Simulation summary

| crystal | space group | measured | theory | remark | result |
|---|---|---|---|---|---|
| TiNi9Si2 | P4/mmm | - | DFT (r2SCAN) | - | worst-axis ρ0λ 26.5 ×10⁻¹⁶ Ω m² |
| Ag2Ni(BO3)2 | C2/m | - | r2SCAN+U | - | ΔE to next VB (same spin) 0.11 eV |
| AgPd2Rh3Se8 | R3m | - | DFT (r2SCAN) | - | nearest-neighbour Rh–Se distance 2.47 Å; nearest-neighbour Pd–Se distance 2.48 Å; nearest-neighbour Ag–Se distance 2.54 Å |
| LaMoPO | P4/nmm | - | DFT (r2SCAN) | - | average La Bader charge 2.00 e; average Mo Bader charge 0.58 e; average P Bader charge -1.24 e; average O Bader charge -1.33 e |
| K2PuTiTe4 | P2/m | - | r2SCAN+rVV10 shifted to the HSE06 gap | - | RI at 589 nm (8° from the c axis) 2.60; n (λ = 589 nm, E nearly ⊥ bc) 2.94; refractive index along the b axis at 589 nm 3.02 |
| NiIn10S10 | Pbam | - | DFT (r2SCAN) | - | convex hull distance ΔE_hull 55 meV/atom; cohesive energy Ec 3.40 eV atom⁻¹; mass per unit volume 5.08 g cm⁻³ |
| Sr2CaAl2Ge2 | Immm | - | DFT (r2SCAN) | - | bulk modulus 45 GPa |
| Cu2Au2Sn | P4/mbm | - | DFT (r2SCAN) | - | average Cu Bader charge 0.32 e; average Au Bader charge -0.57 e; average Sn Bader charge 0.50 e |
| C12H38B4N2O6 | P-1 | - | r2SCAN+rVV10 | - | mean atomic volume 7.8 Å³/atom |
| La5YTe6 | C2/m | - | r2SCAN+rVV10 | - | partial DOS of La 5d states at EF per eV and La atom 0.97; partial DOS of La 4f states at EF per eV and La atom 0.24; partial DOS of Y 4d states at EF per eV and Y atom 0.88; partial DOS of Te 5s states at EF per eV and Te atom 0.005; partial DOS of Te 5p states at EF per eV and Te atom 0.074 |
| Y3Pd4Ge4 | Immm | - | DFT (r2SCAN) | - | Vzz at the Pd nucleus -4.19 ×10²¹ V/m²; asymmetry parameter of the electric field gradient at Pd 0.23; modulus of the palladium nuclear quadrupole coupling e²Qq/h 66.8 MHz; position of the highest-frequency peak in the palladium NQR spectrum 19.8 MHz |
| CaMgBi | I4/mmm | - | hybrid DFT (HSE06) | - | computed band gap with SOC 0.00 eV |
| MnPd6Al5 | Cmmm | - | DFT (r2SCAN) | - | total magnetic moment per atom 0.00 μB/atom |
| ordered BaSe0.75S0.25 | R-3m | - | r2SCAN+rVV10 | - | electron DOS mass mde 1.0 m_0; effective density of states at the conduction band edge at 300 K 2.7e+19 cm^-3; ΔE to next CB 0.68 eV; hole effective mass mh* 0.98 m_0; hole DOS effective mass 2.0 m_0; effective density of states for holes at T = 300 K 7e+19 cm^-3 |
| ScZrNiRu | Pmmm | - | DFT (r2SCAN) | - | plasma frequency 5.23 eV; rms band velocity at the Fermi level 5.19 ×10⁵ m/s; product of electrical resistivity ρ and carrier mean free path λ 9.85 ×10⁻¹⁶ Ω m²; minimum plasma energy ħω_p 5.09 eV; maximum plasma energy ħω_p 5.32 eV; resistivity scaling figure of merit ρλ for the best axis 8.88 ×10⁻¹⁶ Ω m² |
| NbSb3(PO4)6 | R3 | - | r2SCAN shifted to the HSE06 gap | - | ordinary-ray index of refraction at a wavelength of 589 nm 1.83; nc(589 nm) 1.81 |
| Gd2Fe12P7 | Pm | - | DFT (r2SCAN) | - | 3p orbital population per P atom (occupied states) 3.9; mean energy of the filled phosphorus 3p states measured from the Fermi level -5.21 eV |
| C12H18Cl4N4Zn | P-1 | - | r2SCAN+rVV10 | - | electron effective mass 9.60 m_0 |
| Na5CuAs2 | P63/mmc | - | hybrid DFT (HSE06) | - | computed bandgap 0.93 eV |
| FrCdCl3 | Pm-3m | - | r2SCAN+rVV10 | - | convex hull distance ΔE_hull 0.0 meV/atom; mass per unit volume 5.09 g cm⁻³; formation enthalpy with spin-orbit coupling -1.837 eV atom⁻¹ |
| Li2MnF4 | P4322 | - | r2SCAN+U | - | effective mass of holes in the a–b plane 14 m_0; effective mass of holes in the c direction 32 m_0 |
| Ba2PaWO6 | Fm-3m | - | r2SCAN+U | - | average Ba Bader charge 1.59 e; average Pa Bader charge 2.83 e; average W Bader charge 2.09 e; average O Bader charge -1.35 e |
| CsSnPS4 | Pnma | - | r2SCAN+rVV10 | - | mean atomic volume 27.0 Å³/atom |
| NH6AsO4 | I-42d | - | r2SCAN shifted to the HSE06 gap | - | energy at which direct absorption first reaches 1 per micrometre 6.53 eV; computed energy difference ΔE (absorption onset minus band gap) 0.35 eV; energy at which direct absorption first reaches 10 per micrometre 7.13 eV; direct absorption coefficient at 589 nm 0.00 per μm; ideal PCE at 0.5 μm absorber thickness (direct transitions only) 0.0 % |
| Rb2PbO3 | Pnma | density 5.69 g/cm³ (directly measured, not X-ray density) | DFT (r2SCAN) | - | convex hull distance ΔE_hull 0.0 meV/atom; cohesive energy Ec 3.49 eV atom⁻¹; mass per unit volume 5.79 g cm⁻³; formation enthalpy with spin-orbit coupling -1.315 eV atom⁻¹ |
| Ti3O | P-31c | - | DFT (r2SCAN) | - | plasma frequency 1.51 eV; rms band velocity at the Fermi level 1.43 ×10⁵ m/s; product of electrical resistivity ρ and carrier mean free path λ 36.1 ×10⁻¹⁶ Ω m²; minimum plasma energy ħω_p 1.18 eV; maximum plasma energy ħω_p 2.01 eV; resistivity scaling figure of merit ρλ for the best axis 22.8 ×10⁻¹⁶ Ω m² |
| Pd5PtZn6 | Immm | - | DFT (r2SCAN) | - | computed bandgap 0.00 eV |
| Cs3LaPm2S6 | C2/m | - | r2SCAN+rVV10 shifted to the HSE06 gap | 4f levels left out | energy at which direct absorption first reaches 1 per micrometre 3.44 eV; computed energy difference ΔE (absorption onset minus band gap) 0.33 eV; energy at which direct absorption first reaches 10 per micrometre 3.62 eV; direct absorption coefficient at 589 nm 0.00 per μm; ideal PCE at 0.5 μm absorber thickness (direct transitions only) 1.4 % |
| Sc4RhInGa2 | R-3m | - | DFT (r2SCAN) | - | Re εr at 633 nm wavelength 2.0; imaginary dielectric function ε2(633 nm) 15 |
| Pd2SbTe2 | P63/mmc | - | r2SCAN+rVV10 | - | CIELAB lightness L* 84; a* -1; b* coordinate in CIELAB colour space -2; metric chroma C*ab 2 |
| Ta5Nb4Au | P4/mmm | - | DFT (r2SCAN) | - | ⟨V_Bader⟩(Ta) 18.0 Å3; ⟨V_Bader⟩(Nb) 17.0 Å3; ⟨V_Bader⟩(Au) 21.7 Å3 |
| AgCrF6 | P-1 | - | r2SCAN+U+rVV10 | - | elastic constant C45 -1.9 GPa; elastic constant C46 -8.8 GPa; elastic constant C56 -15.6 GPa |